DFT results

PuSbTe (P4/nmm, No. 129), (101) surface plane, outermost layer Te, subsurface Sb; r2SCAN+rVV10; surface energy: 0.89 J/m2
ordered ZnSe0.75S0.25 (R3m, No. 160), (11-20) surface plane, outermost layer Zn4Se3S, subsurface Zn4Se3S; r2SCAN meta-GGA; surface energy: 0.43 J/m2
CdSnSb2 (I-42d), (110) surface, ending in CdSnSb2 over CdSnSb2; r2SCAN+rVV10; surface energy: 0.56 J/m2
K2U3O20I4 (P-1, No. 2), (010) surface plane, outermost layer O, subsurface O and K; r2SCAN meta-GGA; surface energy: 0.32 J/m2